First-principles data

Within r2SCAN+rVV10, Al (100) on top of TiP2S6 (100) is found to have a shortest distance across of 2.26 Å and an interface dipole of -0.957 eV.